Simulation summary

## O-vacancy–2F complex near the interface of an orthorhombic Hf0.5Zr0.5O2(100) layer on amorphous SiO2, 5.7 Å into the amorphous SiO2 from interface 1
r²SCAN results
remark: one site in one model; not checked against measurements
binding energy (positive if bound) relative to 2 separate atoms of interstitial F 5.9 Å into the amorphous SiO2 (Fermi level at the CBM of orthorhombic Hf0.5Zr0.5O2): 2.55 eV